The reaction O-SiH2(NMe2)* + H2O → O-SiH2(OH)* + HNMe2 (co-reactant's ligand exchange; following O-H* + SiH2(NMe2)2 → O-SiH2(NMe2)* + HNMe2; the grafted Si is bonded to one O of the surface) on α-cristobalite SiO2(101) with 4.9 single silanols per nm² (1.63 nm² cell) was studied in HSE06-D3(BJ)//r²SCAN+rVV10 with a CCSD(T) cluster correction (remark: r2SCAN+rVV10 missed its lab check on barriers), where its barrier height ΔE‡ referenced to the adsorbed reactant state equals 0.75 eV, its barrier height measured from the separated reactants equals 0.06 eV, its reverse activation barrier E_a,r with respect to the adsorbed products equals 0.79 eV and its overall energy barrier including desorption (largest rise from any state to a subsequent one) equals 0.75 eV.